{"formula": "barium titanium nitride (Ba4TiN4)", "sg": "P-1, No. 2", "xc": "DFT (r2SCAN)", "ΔHf [eV/atom]": -1.02}
{"formula": "barium magnesium chromium sulfide (Ba17MgCr12S36)", "sg": "P1, No. 1", "xc": "DFT (r2SCAN)", "ΔHf [eV/atom]": -1.75}